Calculated properties

Compound	Symmetry	System	Functional	Remark	Result
Ag<sub>3</sub>LaSb<sub>2</sub>	P-3m1	-	GGA-PBEsol	without LO-TO splitting	highest-frequency Γ mode without LO–TO splitting 152 cm-1
Cu<sub>2</sub>K<sub>2</sub>Si<sub>3</sub>C	I4mm	-	MS2	-	computed band gap 0.5 eV
Au<sub>3</sub>FrSe<sub>2</sub>	P-3m1	Mg-for-Au substitution, 1 of 18 replaced	vdW-DF2	-	ΔE<sub>sub</sub> -0.1 eV
Mg14YSc	P4/mmm	-	GGA-PBEsol	-	E<sub>f</sub> 0.0 eV per atom
Hf<sub>5</sub>ScSi<sub>4</sub>	P4/m	neutral Hf-site vacancy (6-fold site), relative to the pure elements, supercell of 40 atoms	r2SCAN+SOC	doubtful: it includes the strain energy of another functional's geometry	defect formation energy 3.8 eV
ScYAsTe(11-20)	R3m	6.0 Å thick layer	optPBE-vdW	-	average DOS within approximately ±0.2 eV of the Fermi level 0.653 states/eV per atom
AlCdSbSe	R3m	Sn-for-Sb substitution, 1 of 16 replaced	PET-OMat-S (machine-learned potential)	-	ΔE<sub>sub</sub> 0.9 eV
Cd<sub>2</sub>ZnMg<sub>3</sub>S<sub>3</sub>Se<sub>3</sub>	Cm	-	HSE	-	average distance from Zn to its 4 nearest neighbors 2.447 angstrom; average distance from Cd to its 4 nearest neighbors 2.594 angstrom